Computed values

HSE06 ΔSCF on r2SCAN+rVV10 geometries predicts that a Cl atom (bonded to Al, and to 2 Hf of the surface; Cl-Al 2.39 Å, Cl-surface Hf 2.53 to 2.80 Å) of intact adsorbed AlCl3 on HfO$_2$(001) (monoclinic, clean surface) (coverage 0.95 per nm²) (remark: not checked against measurements; the surface is metastable, as it has a lower form; at best metastable, as a reacted form is lower) has a ΔBE(Cl 2p3/2) vs. Cl bonded to Al in AlCl$_3$(g) of -1.65 eV.